Computed values

According to DFT-r2SCAN, Ta4Mn3Ru (space group Pmmm, #47) has an interband imaginary permittivity ε″ at 3 eV of 28 and an interband imaginary permittivity ε″ at 5 eV of 16. At the DFT-r2SCAN level, Ni3In2Sn (space group P6/mmm, #191) shows a cell volume per atom of 17.0 Å^3/atom.